Calculated properties

r2SCAN+rVV10 with HSE06 band edges predicts that Pbam PbZrO3(100) on I-42d CuAlTe2(110), fit 2 has an Ev(film) - Ev(substrate) of -1.12 eV and an Ec(film) - Ec(substrate) of 0.307 eV.
HSE06 with r2SCAN's spin-orbit shift predicts that a WSe₂/BiBrTe van der Waals heterostructure has a calculated band gap Eg of the bottom layer of 1.41 eV and a calculated band gap Eg of the top layer of 1.72 eV.
r2SCAN+rVV10 gives CaS(100) (Fm-3m)/TlInS₂(10-12) (P6₃/mmc), lattice match 2 an interface separation energy of 0.478 J/m^2, a smallest cross-interface atomic separation of 2.87 Å and a dipole-induced potential shift at the interface of -0.582 eV.
r2SCAN+rVV10 predicts that Pnma PtSi(101) on P63/mmc Co(10-10) has an interface separation energy of 3.95 J/m^2, a smallest cross-interface atomic separation of 2.21 Å and a V_CPD of 0.252 eV.
r2SCAN predicts that the (110) surface of MnCo (Pm-3m) has a work function φ of 4.3 eV.
r2SCAN+rVV10 predicts that Fd-3m Mg2GeO4(110) on Pm-3m BaZrO3(110) has an interface separation energy of 3.21 J/m^2, a smallest cross-interface atomic separation of 1.77 Å and a dipole-induced potential shift at the interface of 1.40 eV.
r2SCAN+rVV10 gives Zn₂V₂O₇(021) (C2/m)/SrN₂O₆(110) (Pa-3) an interface separation energy of 0.603 J/m^2, a smallest cross-interface atomic separation of 2.08 Å and a dipole-induced potential shift at the interface of 0.554 eV.
r2SCAN+rVV10 predicts that Si(100) (Fd-3m)/CuPN₂(101) (I-42d) has an interface separation energy of 2.65 J/m^2, a smallest cross-interface atomic separation of 1.72 Å and a dipole-induced potential shift at the interface of -0.454 eV.
HSE06 + spin-orbit coupling predicts that Si0.9375Ge0.0625/Si0.28125Ge0.71875 on Si(110) has an Ec(second layer) - Ec(first layer) of 0.108 eV, an Ev(first layer) - Ev(second layer) of -0.707 eV, a calculated band gap Eg of the first layer of 1.07 eV and a calculated band gap Eg of the second layer of 0.469 eV.
r2SCAN+rVV10 with HSE06 band edges predicts that a SrY₂O₄(001) (Pnma)/SnO₂(110) (P4₂/mnm) stack has an Ev(film) - Ev(substrate) of 1.55 eV and an Ec(film) - Ec(substrate) of 4.00 eV.
r2SCAN+rVV10 with HSE06 band edges gives a Ca₂Si(011) (Pnma)/Na₂Te(110) (Fm-3m) stack an Ev(film) - Ev(substrate) of 2.57 eV and an Ec(film) - Ec(substrate) of 0.530 eV.
r2SCAN+rVV10 gives F-43m ScPdSb(110) on I4/m Ga2Te5(101) an interface separation energy of 1.16 J/m^2, a smallest cross-interface atomic separation of 2.65 Å and a dipole-induced potential shift at the interface of -0.360 eV.
r2SCAN+rVV10 gives the interface between Ni(001) and tetragonal zirconia-structured HfO₂(101) (remark: this method failed a lab check: a work of adhesion's change between two substrates) a work of interfacial separation per unit area of 1.66 J/m^2, an adhesion energy Wad (capped at twice the metal's surface energy) of 1.66 J/m^2 and a contact angle θ of 115 degrees.
r2SCAN+rVV10 with HSE06 band edges gives a Cs₂PtCl₆(111) (Fm-3m)/InSe(0001) (P6₃/mmc) stack an Ev(film) - Ev(substrate) of -1.84 eV and an Ec(film) - Ec(substrate) of 0.196 eV.
r2SCAN+rVV10 gives TiSi₂(111) (Fddd)/TiGa₃(001) (I4/mmm), lattice match 4 an interface separation energy of 2.53 J/m^2, a smallest cross-interface atomic separation of 2.37 Å and a V_CPD of 0.232 eV.
r2SCAN+rVV10 with HSE06 band edges predicts that Sn(100) on TiO2(001) (anatase structure) has a barrier height ΦBn of 0.0303 eV.
r2SCAN+rVV10 gives La₂Si₂O₇(011) (P2₁/c)/CaF₂(110) (Fm-3m) an interface separation energy of 1.43 J/m^2, a smallest cross-interface atomic separation of 2.32 Å and a dipole-induced potential shift at the interface of -1.10 eV.
r2SCAN+rVV10 gives Fm-3m Pd(100) on I4/mmm Ba2ZrS4(001) a smallest cross-interface atomic separation of 2.25 Å and a dipole-induced potential shift at the interface of 1.89 eV.
r2SCAN+rVV10 with HSE06 band edges gives a NaBr(100) (Fm-3m)/RbDyS₂(0001) (R-3m) stack (remark: 4f levels left out) an Ev(film) - Ev(substrate) of -4.43 eV and an Ec(film) - Ec(substrate) of -2.23 eV.
r2SCAN+rVV10 gives TeO₃(0001) (R-3c)/AlPO₄(0001) (P3₁21) a smallest cross-interface atomic separation of 1.77 Å and a dipole-induced potential shift at the interface of -1.84 eV.
r2SCAN+rVV10 with HSE06 band edges gives a LaRhO₃(001) (Pnma)/Si(100) (Fd-3m) stack, lattice match 2 an Ev(film) - Ev(substrate) of -0.908 eV and an Ec(film) - Ec(substrate) of 0.122 eV.
r2SCAN+rVV10 with HSE06 band edges predicts that an Ag₃AsS₄(010) (Pmn2₁)/Ag₂BaGeS₄(100) (I-42m) stack has an Ev(film) - Ev(substrate) of -0.759 eV and an Ec(film) - Ec(substrate) of -0.796 eV.
r2SCAN+rVV10 predicts that W₅Si₃(100) (I4/mcm)/MgSiN₂(100) (Pna2₁), lattice match 2 (remark: this method failed a lab check: work of separation) has an interface separation energy of 1.82 J/m^2.
r2SCAN+rVV10 with HSE06 band edges predicts that Fm-3m Ir(110) on Fd-3m La2Hf2O7(110) (remark: this method failed a lab check: a barrier's change between two metals on one substrate) has a barrier height ΦBn of 2.59 eV and a barrier height ΦBp of 3.32 eV.
r2SCAN+rVV10 gives Ta₂Se(001) (P4/nmm)/ScPd₃(110) (Pm-3m) an interface separation energy of 1.45 J/m^2, a smallest cross-interface atomic separation of 2.37 Å and a V_CPD of -0.766 eV.
r2SCAN+rVV10 gives the interface between Rh(111) and Ta₂O₅(100) (remark: this method failed a lab check: a work of adhesion's change between two substrates) a work of interfacial separation per unit area of 1.26 J/m^2, an adhesion energy Wad (capped at twice the metal's surface energy) of 1.26 J/m^2 and a contact angle θ of 122 degrees.
HSE06 with r2SCAN's spin-orbit shift predicts that CdCl2 on PdS2 has a calculated band gap Eg of the bottom layer of 2.21 eV and a calculated band gap Eg of the top layer of 5.39 eV.
r2SCAN+rVV10 gives AuBr(001) (P4₂/ncm)/GaSb(110) (F-43m) an interface separation energy of 0.206 J/m^2, a smallest cross-interface atomic separation of 3.65 Å and a dipole-induced potential shift at the interface of -0.149 eV.
r2SCAN+rVV10 with HSE06 band edges gives a K₂HgO₂(001) (I4/mmm)/MgO(100) (Fm-3m) stack an Ev(film) - Ev(substrate) of 1.05 eV and an Ec(film) - Ec(substrate) of -2.36 eV.
r2SCAN+rVV10 predicts that CuTe(001) (Pmmn)/CaO(100) (Fm-3m) has a smallest cross-interface atomic separation of 3.43 Å and a dipole-induced potential shift at the interface of 0.451 eV.
r2SCAN+rVV10 gives TaIrTe₄(001) (Pmn2₁)/SrCuAs(10-12) (P6₃/mmc) a smallest cross-interface atomic separation of 2.59 Å and a dipole-induced potential shift at the interface of 1.29 eV.
r2SCAN+rVV10 with HSE06 band edges gives FeSn(10-10) (P6/mmm) on a Xe(100) (Fm-3m) substrate (remark: this method failed a lab check: a barrier's change between two metals on one substrate) a barrier height ΦBn of 3.03 eV and a barrier height ΦBp of 3.94 eV.